1. MgAl2O4 spinel (space group Fd-3m), Cd on Mg's site: r²SCAN Bader charge of the Cd atom (defect charge 0) 1.28 e